## triclinic PtTe7Se32 [P1], (110) slab
r²SCAN+rVV10 results
remark: perhaps lowered by a distortion
surface energy γ: 0.19 J/m²

## monoclinic GaZnAgSe3 [Cm], (010) slab
r2SCAN results
surface energy γ: 0.31 J/m²